Gd2S3-type Y2O3 [Pnma] (-1% uniaxial strain along [010]) was studied in HSE06, where its longest distance from O to its first shell of neighbours equals 2.711 Å and its mean transverse strain equals 0.260 %.
IrLa4O7 [C2/m] (at 6 GPa) was studied in r2SCAN, where its longest distance from O to its first shell of neighbours equals 2.492 Å and its change in volume equals -4.419 %.
NNbO2Sr [Ima2] (at 15 GPa) was studied in HSE06, where its longest distance from O to its first shell of neighbours equals 1.974 Å and its change in volume equals -8.140 %.
FeLiMgO3 [Imm2] (-0.75% uniaxial strain along [001]) was studied in r2SCAN, where its longest distance from O to its first shell of neighbours equals 2.201 Å and its mean transverse strain equals 0.108 %.
orthorhombic CaO3Zr (+1.6% uniaxial strain along [010]) was studied in r2SCAN, where its longest distance from O to its first shell of neighbours equals 2.447 Å and its mean transverse strain equals -0.358 %.
C13H12Cl2N2OZn [P-1] was studied in HSE06+D3, where its longest distance from O to its first shell of neighbours equals 1.427 Å.
NbO4Sc [Cmmm] (+0.8% uniaxial strain along [100]) was studied in PBEsol, where its longest distance from O to its first shell of neighbours equals 2.139 Å and its mean transverse strain equals -0.112 %.
moganite (O2Si) [C2/c] (+0.8% biaxial strain in the (010) plane) was studied in r2SCAN, where its longest distance from O to its first shell of neighbours equals 1.622 Å and its strain normal to the (010) plane equals 0.059 %.
Within HSE06, Bi2O6W [Aea2] (-3% biaxial strain in the (001) plane) is found to have a longest distance from O to its first shell of neighbours of 2.806 Å and a strain normal to the (001) plane of 1.087 %.
Cd2Ge3O8 [C2/m] (+2.4% uniaxial strain along [100]) was studied in r2SCAN, where its longest distance from O to its first shell of neighbours equals 2.025 Å and its mean transverse strain equals -0.678 %.
Bi3NbO7 [C2221] (+0.8% biaxial strain in the (010) plane) was studied in r2SCAN, where its longest distance from O to its first shell of neighbours equals 2.468 Å and its strain normal to the (010) plane equals -0.698 %.
Within HSE06, CuZnS2O8 [C2/m] (+2.25% biaxial strain in the (001) plane) is found to have a longest distance from O to its first shell of neighbours of 1.487 Å and a strain normal to the (001) plane of -1.588 %.